DFT results

Crystal  Space group  Method  Result
Si₅Ge₃  P4̄3m  SCAN  ω_max(Γ) of the simulation cell 475.3 cm^-1; enthalpy of mixing ΔH_mix with respect to pure Fd3̄m germanium and Fd3̄m silicon 24.44 meV atom⁻¹
ScInAlGaN4  P2/m  DFT-PBEsol  ω_max(Γ) of the simulation cell 637.1 cm^-1; mixing energy relative to ScInAl₂N₄ and ScInGa₂N₄ in the P2/m structure 11.02 meV atom⁻¹
Ge₂CSi₇  Cm  GFN1-xTB (tight binding)  ω_max(Γ) of the simulation cell 603.8 cm^-1; mixing energy relative to Ge₃Si₇ and C₃Si₇ in the Imm2 structure 28.99 meV atom⁻¹
ScTiN₂  P4/mmm  PET-OMat-S (machine-learned potential)  ω_max(Γ) of the simulation cell 579.9 cm^-1; mixing energy relative to ScN and TiN in the Fm3̄m structure 31.28 meV atom⁻¹
rock-salt SrS  Fm-3m  DFT (r2SCAN)  ω_max(Γ) of the simulation cell 222.9 cm^-1
Zn₄Se₃S  P4̄3m  DFT-PBEsol  ω_max(Γ) of the simulation cell 286.8 cm^-1; mixing energy relative to ZnS and ZnSe in the F4̄3m structure 7.297 meV atom⁻¹
Si₂SnGe  P4̄m2  PW91  ω_max(Γ) of the simulation cell 367.8 cm^-1
Cs2Au2I5Br  Fmm2  SevenNet-l3i5 (machine-learned potential)  ω_max(Γ) of the simulation cell 187.2 cm^-1; mixing energy relative to CsAuBr₃ and CsAuI₃ in the I4/mmm structure -0.327 meV atom⁻¹
InGa₂Al₃N₆  P31m  r²SCAN+D3(BJ)  ω_max(Γ) of the simulation cell 731.3 cm^-1; mixing energy relative to GaAlN₂ and InAlN₂ in the P3m1 structure -8.912 meV atom⁻¹
zincblende zinc(II) selenide  F4̄3m  MACE-MPA-0 (machine-learned potential)  ω_max(Γ) of the simulation cell 196.8 cm^-1
HfSnGe3SiN8  Pm  PET-MAD-S 1.6 (machine-learned potential)  ω_max(Γ) of the simulation cell 941.8 cm^-1; mixing energy relative to Sn₂Ge₃SiN₈ and Hf₂Ge₃SiN₈ in the Pm structure 1.690 meV atom⁻¹
Ti₂NbVO₈  Immm  SevenNet-l3i5 (machine-learned potential)  ω_max(Γ) of the simulation cell 766.3 cm^-1; mixing energy relative to TiVO₄ and TiNbO₄ in the Cmmm structure -81.90 meV atom⁻¹
Ge₂BiSbTe₂Se₃  Cm  MACE-MPA-0 (machine-learned potential)  ω_max(Γ) of the simulation cell 178.7 cm^-1
AgCl (silver(I) chloride)  F4̄3m  revPBE  ω_max(Γ) of the simulation cell 188.5 cm^-1
zincblende aluminum arsenide  F4̄3m  GFN1-xTB (tight binding)  ω_max(Γ) of the simulation cell 352.6 cm^-1
RuTeSe  P2₁3  PET-OMat-S (machine-learned potential)  ω_max(Γ) of the simulation cell 240.9 cm^-1; mixing energy relative to RuTe₂ and RuSe₂ in the Pa3̄ structure 7.251 meV atom⁻¹